Calculated properties

HfSiO$_4$ in non-crystalline form, one Ar atom, guest stationary in the most stable position of one cell, its centre 3.32 Å from the nearest atom of the empty glass, nearest guest–host pair Ar–O at 3.37 Å; r²SCAN+rVV10 (remark: a learned potential made the glass); atoms-in-molecules (AIM) charge on argon: -0.01 e; largest shift in position of a host atom: 0.05 angstrom; glass strain energy: 0.00 eV
Si$_{44}$N$_{62}$H$_{26}$ supercell representing amorphous SiN:H with 20 at% H, one Ar atom, guest stationary in the most stable position of one cell, its centre 2.16 Å from the nearest atom of the empty glass, nearest guest–host pair Ar–H at 2.31 Å; r²SCAN+rVV10 (remark: the glass is a bond-switching model); atoms-in-molecules (AIM) charge on argon: -0.02 e; largest shift in position of a host atom: 0.30 angstrom; glass strain energy: 0.15 eV
sp²-bonded a-BN, one Ar atom, at the transition state in the bottleneck of one simulation cell, within a ring of 9 B and 9 N, centered 2.13 Å from the nearest atom of the unperturbed glass, shortest contact Ar···N 2.53 Å; r²SCAN+rVV10 (remark: the glass is a bond-switching model; bonds of the glass change); atoms-in-molecules (AIM) charge on argon: -0.03 e; largest shift in position of a host atom: 0.45 angstrom; glass strain energy: 0.76 eV
hydrogenated amorphous silicon carbonitride (SiCN:H) with 39% H (modelled as Si36N22C28H54), one Ar atom, at one cell's lowest site, centred 2.23 Å from the nearest atom of the undisturbed glass, closest contact Ar to H 2.72 Å, at rest; r²SCAN+rVV10 (remark: the glass is a bond-switching model); atoms-in-molecules (AIM) charge on argon: -0.01 e; largest shift in position of a host atom: 1.82 angstrom; glass strain energy: 0.04 eV